First-principles data

CaMg3Ag (Cmmm)
functional: DFT (r2SCAN)
absorption of a small sphere in water (400 to 700 nm): 20 μm²/μm³
absorption of a small sphere in water (700 to 1350 nm): 3.2 μm²/μm³

Eu2 O7 Ta2 (Cmcm)
functional: DFT (r2SCAN)
absorption of a small sphere in water (400 to 700 nm): 4.7 μm²/μm³
absorption of a small sphere in water (700 to 1350 nm): 7.2 μm²/μm³

C1 Ga1 Ru2 Sc1 (Cmcm)
functional: DFT (r2SCAN)
absorption of a small sphere in water (400 to 700 nm): 13 μm²/μm³
absorption of a small sphere in water (700 to 1350 nm): 4.9 μm²/μm³

Pd3 S4 Sr1 (Pm3̄n)
functional: DFT (r2SCAN)
absorption of a small sphere in water (400 to 700 nm): 17 μm²/μm³
absorption of a small sphere in water (700 to 1350 nm): 4.0 μm²/μm³

Au1 In1 Mg1 Zr1 (Pmmm)
functional: DFT (r2SCAN)
absorption of a small sphere in water (400 to 700 nm): 16 μm²/μm³
absorption of a small sphere in water (700 to 1350 nm): 7.8 μm²/μm³

Pt2Ag5 (C2/m)
functional: DFT (r2SCAN)
absorption of a small sphere in water (400 to 700 nm): 21 μm²/μm³
absorption of a small sphere in water (700 to 1350 nm): 4.9 μm²/μm³

YMg4Au5 (P4/mmm)
functional: DFT (r2SCAN)
absorption of a small sphere in water (400 to 700 nm): 17 μm²/μm³
absorption of a small sphere in water (700 to 1350 nm): 2.7 μm²/μm³

As1 La1 Se1 (I4/mmm)
functional: r2SCAN+rVV10
absorption of a small sphere in water (400 to 700 nm): 23 μm²/μm³
absorption of a small sphere in water (700 to 1350 nm): 5.8 μm²/μm³